Simulation summary

With LDA, we obtain for ZrTiCSe (P-6m2) (remark: doubtful: it includes the strain energy of another functional's geometry) an enthalpy of formation of -1.24 eV/atom.
Calculations on SmNi2P2 (Fmmm) (+1% biaxial strain in the (001) plane) with MS0 (remark: doubtful: the run may have ended in a false, metastable or unconverged electronic or spin state) yield a magnetization M of 0.15 μ_B/atom.
With HSE, we obtain for Ti3Pb (P6_3/mmc) a density of states N(E) averaged over approximately EF ± 0.2 eV of 0.821 states/eV per atom.
Calculations on NaAlP2Se6 (C2) with rVV10 yield a G_VRH of 13.89 GPa, an isotropic Young's modulus in the Voigt–Reuss–Hill (VRH) scheme of 35.45 GPa and a Poisson's ratio (Voigt–Reuss–Hill average) of 0.276.
With r²SCAN, we obtain for Mo3Al (Immm) a density of states N(E) averaged over approximately EF ± 0.2 eV of 0.708 states/eV per atom, a mean carrier speed at the Fermi energy of 3.929 10⁵ m/s, an unscreened plasma energy averaged over polarisation directions of 4.929 eV and a mean ρ0 × λ over crystal directions of 9.633 10⁻¹⁶ Ω m².
Calculations on TaPdGe2 (P4/nmm) with PET-OMat-S (machine-learned potential) (remark: without LO-TO splitting) yield a highest-frequency Γ mode without LO–TO splitting of 241 cm^-1.
With LDA, we obtain for WRu2Si (P4/mmm) an enthalpy of formation of -0.39 eV/atom.
With SevenNet-l3i5 (machine-learned potential), we obtain for Ba3MgO (Pm-3m) (remark: without LO-TO splitting) a highest-frequency Γ mode without LO–TO splitting of 99 cm^-1.
Calculations on WAl3 (Pmm2) with GGA-PBEsol yield an electron-phonon interaction constant lambda of 0.431 and a mean free path le of conduction electrons at 300 K of 8.371 nm.
Calculations on InZrCu4 (F-43m) with r²SCAN yield a volume of 14.5 Å3/atom.
With MACE-MPA-0 (machine-learned potential), we obtain for Ta2NbMn3Co3Ga3 (Imm2) a G_VRH of 86.20 GPa, an isotropic Young's modulus in the Voigt–Reuss–Hill (VRH) scheme of 225.3 GPa, a frequency of the highest optical mode at Γ in the computed cell of 275.6 cm^-1, an E_mix (ref. TaMnCoGa and NbMnCoGa, both F-43m) of -0.479 meV/atom, a Poisson's ratio (Voigt–Reuss–Hill average) of 0.307 and a longitudinal acoustic velocity (polycrystalline average) of 5.454 km s⁻¹.
With GGA-PBEsol, we obtain for CsCl-type RhAl a volume of 13.1 Å3/atom.
Calculations on Cd5ZnTe6 (P3m1) with optB88-vdW yield a calculated minimum direct band gap of 0.614 eV.
Calculations on Sr5Sb2OTe (P4/mmm) with HSE yield an elastic modulus C13 of 20.23 GPa, an elastic modulus C33 of 74.31 GPa, an elastic modulus C44 of 20.11 GPa, a Poisson's ratio (Voigt–Reuss–Hill average) of 0.236, a longitudinal acoustic velocity (polycrystalline average) of 3.996 km s⁻¹ and a polycrystalline transverse sound velocity of 2.349 km s⁻¹.
With PET-OMat-S (machine-learned potential), we obtain for Al8N5P3 (P3m1) a volume of 13.8 Å3/atom.
With GGA-PBEsol, we obtain for SrLaNb2O6 (I-42m) a softest optical mode frequency at q = 0 (negative if unstable) of -66.72 cm^-1.
With GGA-PBEsol, we obtain for CsK2Cu3As2 (R-3m) an enthalpy of formation of -0.28 eV/atom.
With HSE, we obtain for Y2Mn2FeCoGe4 (C222) a density of states N(E) averaged over approximately EF ± 0.4 eV of 0.254 states/eV per atom, a spin polarization P close to the Fermi level of -31.83 %, a largest atomic spin magnetic moment of 4.039 Bohr magnetons and an E_mix (ref. YMnFeGe2 and YMnCoGe2, both I-4m2) of 0.620 meV/atom.
With r²SCAN, we obtain for In4AlN5 (R3m) an enthalpy of formation of -0.31 eV/atom.
With GGA-PBEsol, we obtain for TiCoIrAl (Pmmm) an enthalpy of formation of -0.72 eV/atom.
With LDA, we obtain for Al4BAs5 (R3m) a CBM effective mass of 0.12 mₑ.
Calculations on SrZrCu2Zn2 (P-3m1) with HSE yield an enthalpy of formation of -0.18 eV/atom.
With r²SCAN, we obtain for Hf3V3C5N (P4/mmm) an enthalpy of formation of -0.81 eV/atom.
Calculations on Pt3Pd (I4/mmm) (+3% biaxial strain in the (001) plane) with HSE yield a density of states N(E) averaged over approximately EF ± 0.2 eV of 1.076 states/eV per atom, a mean carrier speed at the Fermi energy of 3.578 10⁵ m/s, an energy difference ΔE with respect to the unstrained lattice of 4.005 meV/atom and an average of the two in-plane principal stresses (tension taken as positive) of 1.857 GPa.